Computed values

At the harmonic transition-state theory on RPBE//rev-vdW-DF2 level, the reaction N2H4* → NH2NH* + H* on Mo(321) precovered with 1.2 C6H6 per nm² (1.67 nm² cell) (remark: any barrier to entering the layer is left out) shows a log10 of the reaction probability per collision from the gas (300 °C, if the layer doesn't block it) of -0.1.

According to DD-r²SCAN, Lu on Hf's site next to Ti on Hf's site in monoclinic HfO2 (P21/c) (in its lowest form at each charge) (remark: not checked against measurements) has a transition level above valence band (+1/0) of 0.81 eV, a pressure coefficient of the transition level's height above the valence band (+1/0) of 1 meV/GPa and a pressure coefficient of the transition level's depth below the conduction band (+1/0) of 6 meV/GPa.

According to r2SCAN, a Ca_Si center in nickel monosilicide (Pnma) has a Bader charge of Ca of 1.22 e, a magnetic moment of Ca of 0 μB, a relaxation volume of 12.2 Å³, a shortest Ca-Ni distance of 2.50 Å and a shortest Ca-Si distance of 2.83 Å.

At the HSE06 level, substitutional S on the Se site in a freestanding puckered GeSe monolayer shows a most stable charge with Fermi level in mid gap of 0.00 e and an only stable charge of 0.00 e.

According to r2SCAN, an O atom (bonded to 3 In and 1 Ga; 3.84 Å from the defect) at an O vacancy (charge 0; the missing O was bonded to 2 Ga and 1 Zn; nearest metals Ga at 1.5 Å, Ga at 1.7 Å, Zn at 2.1 Å, Ga at 3.2 Å and In at 3.5 Å) in amorphous In-Ga-Zn-O (In:Ga:Zn = 10:1:1) (remark: such values missed their lab check; a learned potential made the glass; it may ionize in a larger cell; the sign means little, as η is near 1) has a quadrupole coupling C_Q of ¹⁷O of -2.39 MHz and a field-gradient asymmetry η of 0.92.

At the r²SCAN+rVV10 level, the reaction Se-Se + HBr → Se-Br + H-Se of one molecule with one Se-Se bond in GeSe2 (amorphous) (at one 2.36 Å bond picked as typical, with the attacked Se bonded to 1 Ge and 1 Se, and the leaving Se to 1 Se and 1 Ge at an angle of 101° to the bond) (remark: a learned potential made the glass) shows a zero-point correction to the energy of the molecule beside the bond before it reacts (relative to the free gas and the empty glass) of 0.03 eV and a zero-point correction to the reaction energy (from the free gas and the empty glass) of 0.05 eV.

According to PBEsol ΔSCF on r²SCAN+rVV10 geometries, a surface O atom (bonded to Ga, Zn and In, and to Hf of the adsorbate; 1.9 Å below the adsorbate-free surface's top heavy atom) beside the adsorbed product of the step O-HfCl3* + H2O → O-HfCl2(OH)* + HCl (earlier: HfCl4 binds at O-H and loses Cl as HCl) on a-InGaZnO4 with OH coverage of 6.9 nm⁻² (coverage 0.86 × 10¹⁴ cm⁻²) (remark: its lab check passed, but had no case like this; one small patch, and a learned potential made the glass; the surface is metastable, as it has a lower form; the product may have lower forms) has a core-level O 1s binding energy (from the vacuum level of the adsorbate-free surface, calibrated to one measured line) of 534.96 eV and a core-level O 1s binding-energy shift (relative to the substrate's own line) of 0.31 eV.

According to HSE06, a Se_Ge center in diamond-cubic germanium (Fd-3m) (most stable geometry for each charge state) has a change in formation energy at a hydrostatic volume change of -1.5% (charge 0) of 98 meV, a change in formation energy at a hydrostatic volume change of +1.5% (charge 0) of -101 meV, a change in formation energy at -2% biaxial strain in the (001) plane (charge 0) of 131 meV, a change in formation energy at +2% biaxial strain in the (001) plane (charge 0) of -208 meV, a change in formation energy at -1% strain under uniaxial stress along [110] (charge 0) of 27 meV and a change in formation energy at +1% strain under uniaxial stress along [110] (charge 0) of -59 meV.

At the optB88-vdW//rev-vdW-DF2 level, the reaction CH3* → CH2* + H* on Si-terminated CoSi2(111) precovered with 5.4 CH3 per nm² (simulation cell of 1.12 nm² in the surface plane) (remark: not checked against measurements; the surface itself rearranges; the layer rearranges into a lower form than its reference) shows a reaction energy (each species adsorbed separately) of 0.43 eV.

According to HSE06, Ge_Ga–N_i in α-gallium mononitride (total magnetic moment 1 μB for q = +1 and 0 μB for q = 0) (remark: such values missed their lab check) has a relaxation energy (charge +1, from the geometry of charge 0) of 0.81 eV, a Huang Rhys factor (charge +1, from the geometry of charge 0) of 20, an effective phonon energy (charge +1, along the +1/0 configuration coordinate) of 35 meV, a relaxation energy (charge 0, from the geometry of charge +1) of 0.79 eV, a Huang Rhys factor (charge 0, from the geometry of charge +1) of 21 and an effective phonon energy (charge 0, along the +1/0 configuration coordinate) of 34 meV.

At the r2SCAN level, an O atom (bonded to 2 Ga and 1 Zn; 1.63 Å from the defect) at an O vacancy holding two H (charge +2; as one H on metal and a hydroxyl; the missing O was bonded to 1 Ga and 3 Zn; nearest metals Zn at 1.9 Å, Zn at 2.0 Å, Zn at 2.3 Å, Ga at 3.1 Å and Zn at 3.4 Å) in amorphous In-Ga-Zn-O (In:Ga:Zn = 2:1:3) (remark: not checked against measurements; a learned potential made the glass; without the cell's charged background, about 0.2 eV higher per unit of positive charge; with the core hole its sign may differ) shows an initial-state O 1s binding-energy shift (relative to its element's mean in the defect-free film) of 0.56 eV and an initial-state O 1s binding-energy shift (relative to the same atom without the defect) of 0.23 eV.

According to HISS, an N vacancy near the interface of pseudomorphic Al0.5Ga0.5N on GaN(0001) (6.0 Å into the Al0.5Ga0.5N from interface 1, the Ga face, (0001), of GaN against Al0.5Ga0.5N, at a site bonded to 2 Al + 2 Ga) (remark: one site in one model; shallow levels aren't counted) has a stable charge with the Fermi level at the VBM of GaN of 3 e and a stable charge with the Fermi level at the CBM of GaN of 0.00 e.

According to ωB97M-V//ωB97X-D3(BJ), the gas-phase dissociation W(CO)5(NMe3)⁺ → W(CO)4(NMe3) + CO⁺ (remark: not checked against measurements; far from the other functionals) has a dissociation energy at 0 K of 8.82 eV.

According to HSE06 ΔSCF on r²SCAN+rVV10 geometries, a surface O atom (bonded to 3 Al, and to Ti of the adsorbate; 0.1 Å below the adsorbate-free surface's top heavy atom; one of 3 alike) beside intact adsorbed TiF4 on pristine (0001) facet of α-phase Al2O3 (coverage 0.73 × 10¹⁴ cm⁻²) (remark: its lab check passed, but had no case like this; partly dissociated, with a bond stretched by over 18%) has a core-level O 1s binding energy (from the vacuum level of the adsorbate-free surface, calibrated to one measured line) of 536.40 eV and a core-level O 1s binding-energy shift (relative to the substrate's own line) of 1.16 eV.

According to transition-state theory with Eckart tunneling on ωB97M-V//ωB97X-D3(BJ), the gas-phase proton-transfer reaction NbF3I2 + HI → NbF2I3 + HF (remark: this method missed its lab check on rates) has a log10 of the rate constant in cm³ molecule⁻¹ s⁻¹ (100 °C, high-pressure limit) of -20.4, a log10 of the rate constant in cm³ molecule⁻¹ s⁻¹ (200 °C, high-pressure limit) of -19.0, a log10 of the rate constant in cm³ molecule⁻¹ s⁻¹ (300 °C, high-pressure limit) of -18.1 and a log10 of the rate constant in cm³ molecule⁻¹ s⁻¹ (400 °C, high-pressure limit) of -17.4.

At the r2SCAN level, Ta_Ni in a-Ni55W45 (averaged over sites) (remark: this method missed its lab check; a learned potential made the glass; only 1 site gave a value; sites were chosen for an easy hop of the host's atom) shows an activation energy of the vacancy hop relative to Ni's own (barrier difference less binding) of -0.80 eV.

At the ωB97X-D3(BJ) level, the reactant complex of the gas-phase protolysis Sc(Me-amd)Cp2 + HCl → ScCp2Cl + HMe-amd (singlet; HMe-amd: N,N'-dimethylacetamidine, Me-amd: N,N'-dimethylacetamidinate) shows a H-N distance (bond that the reaction forms) of 1.65 Å and a H-N Mayer bond order (bond that the reaction forms) of 0.10.

According to rev-vdW-DF2, the reaction Al(CH3)2Cl* → Al(CH3)Cl* + CH3* on Al-terminated RuAl(100) precovered with 1.9 PF3 per nm² (1.07 nm² cell) (remark: this method missed its lab check on clean surfaces' barriers; an adsorbed state may be short-lived; the surface itself rearranges) has an activation barrier from the adsorbed reactant of 0.74 eV.

At the PBEsol level, Fe_2 supported on bare W2N(001) with the tetragonal β-Mo2N structure (best structure found, including reacted configurations) (remark: it reacts with the surface, and a lower structure may well be missing; its magnetic state differs between methods; the surface is metastable, as it has a lower form) shows a shortest Fe-Fe distance within the cluster of 2.50 Å, a shortest distance to a surface N atom of 1.80 Å, a net Bader charge on the cluster of -0.23 e, a net Hirshfeld spin moment on the cluster of 2.4 μB and an adhesion energy against the free cluster frozen in this shape (positive if bound) of 9.16 eV.

At the HSE06 level, a Ge dangling bond (backed by three Ge) with added OH near the interface of HfO2 on Ge(001) (0.6 Å into the Ge from interface 2, the lower (001) face of Ge against HfO2) (remark: one site in one model; a metastable level; a lower structure may be missing; the passivant also bonds to other atoms; the passivant doesn't stay bonded at the defect; the defect moves or rebonds away from this site; this method missed its lab check) shows a transition level above valence band of Ge (-1/-2) of 0.47 eV.

According to CCSD(T)//ωB97X-D3(BJ), the gas-phase dissociative ionization e⁻ + SbH2(NEt2) → SbH(NEt2)⁺ + H + 2 e⁻ (remark: not checked against measurements) has a thermochemical threshold energy at 0 K of 9.11 eV.

At the r2SCAN level, Mg_Zr–N_O in monoclinic zirconium(IV) oxide (P2_1/c) (charge state +3, at the O site coordinated by 3 Zr at 2.05–2.16 Å) shows a Bader charge of O (one atom 3.0 Å from the defect's centre) of -1.36 e, a Bader charge of O (one atom 3.2 Å from the defect's centre) of -1.30 e, a Bader charge of Zr (one atom 3.4 Å from the defect's centre) of 2.63 e, a Bader charge of O (one atom 3.8 Å from the defect's centre, the lower in value of 2 sorts there) of -1.34 e, a Bader charge of O (one atom 3.8 Å from the defect's centre, the higher in value of 2 sorts there) of -1.28 e and a Bader charge of Zr (one atom 3.8 Å from the defect's centre) of 2.66 e.

According to HSE06 on r²SCAN+rVV10 geometries, NaCl-type ZnO with Ge on 2.08% of cation sites, compensated by 2.08% cation-site vacancies (relaxed lattice parameters and positions (zero stress), one Zn46GeO48 SQS, no configurational averaging) (remark: not checked against measurements) has a highest filled level relative to the wurtzite phase's (aligned at the anions) of -0.12 eV and a lowest empty level relative to the wurtzite phase's (aligned at the anions) of 0.26 eV.

According to RPBE//rev-vdW-DF2, COOH* → CO* + OH* on the Si/Ti-terminated C54-TiSi2(131) surface, indexed with a < b < c (remark: not checked against measurements) has a reaction energy (each species adsorbed separately) of -1.32 eV.

At the r²SCAN-D4/SMD//B3LYP-D4 level, the oxidation reaction of GeH2(OH)-SiH3 (cluster representation of SiGe) at its Ge–Si bond with the aqueous H2O2/F⁻ system (3 additional explicit water molecules, 1 M preassociated etchant, stepwise oxidation) (remark: this method missed its lab check; the change with temperature is unreliable; ωB97M-V's barriers for Ge and SiGe are far above those from measured etch rates) shows a log10 of the Eyring rate per bond in s⁻¹ (80 °C, 1 mol/L of preassociated etchant) of 2.8.

According to rev-vdW-DF2, CH2CNHCH adsorbed on the Ni (111) facet has a net Bader charge on the adsorbate of -0.56 e, a work function change on adsorption (one adsorbate per 0.85 nm²) of -1.04 eV and a highest harmonic wavenumber of the adsorbate of 3310 cm-1.

According to RPBE ΔSCF on r²SCAN+rVV10 geometries, a C atom (in C11H24HfN3, which has no bond to the surface; bonded to H, 2 C and Hf; one of 5 alike) of reacted HfCp(NMe2)3 (turned into C11H24HfN3 (with H from the slab, with no bond to the surface)) on fully oxygen-covered TiN(111), with the O adatoms extending the N sublattice and a third of them carrying H (coverage 0.62 × 10¹⁴ cm⁻²) (remark: its lab check passed, but had no case like this; an idealized termination; other products may be lower; the hole is probably overscreened in this small cell; a charge-transfer final state, so the main line may lie higher) has a core-level C 1s binding energy (from the Fermi level, calibrated to one measured line) of 285.78 eV.

According to RPBE, indium monoarsenide (F-43m) (tensile axis ∥ [210], all other σij = 0) has a true tensile stress (at 30% tensile strain) of 8.24 GPa.

According to DD-r²SCAN, Ge_Si–Mg_Si in 4H-carborundum (on a hexagonal Si lattice site and a quasi-cubic Si lattice site, respectively, total spin moment 3 μB in the +1 charge state and 2 μB in the 0 charge state) (remark: the pair isn't bound at some charges; such values missed their lab check) has a vertical emission energy if radiative (electron capture at charge +1) of 2.69 eV, a vertical photoionization energy (electron release from charge 0) of 3.34 eV, a vertical emission energy if radiative (hole capture at charge 0) of 0.16 eV and a vertical photoionization energy (hole release from charge +1) of 0.81 eV.

According to PBE0-D3(BJ)//ωB97X-D3(BJ), the electron-induced ion-pair dissociation of gaseous TeCl(NiPr2) into the TeCl⁻ anion and a rearranged NiPr2⁺ cation (remark: not checked against measurements) has a thermochemical threshold energy at 0 K of 4.33 eV.

According to HSE06 on r²SCAN geometries, Ga-site Si in the core of the 30° Ga-core Shockley partial in gallium monophosphide (F-43m) (Burgers vector 1/6⟨112⟩, line along ⟨110⟩, glide plane (111), core structure: glide set, with its core atoms paired along the line, one defect per 15.4 Å of line) (remark: the same calculation in r2SCAN missed its lab check in Si; includes the potential of a charged line, which depends on the cell) has a binding energy to the dislocation (positive if they attract, Fermi level 0.71 eV above the valence band) of 0.71 eV and a binding energy to the dislocation (positive if they attract, Fermi level 1.96 eV above the valence band) of 0.71 eV.

At the r²SCAN+rVV10 level, Pca2₁ HfO2 with 6.25% Sc on cation sites, compensated by vacancies on 1.56% of O sites (Hf30Sc2O63 SQS (one configuration), (001) film strained biaxially by +3%, collective polarization reversal, o-t-o path) (remark: not checked against measurements; the tetragonal structure is no minimum here, so the path may pass by others) shows an energy of the reversed state relative to the start, with the dopants left in place of 6.6 meV per formula unit and a spontaneous polarization (half the charge switched along c) of 38.8 μC/cm².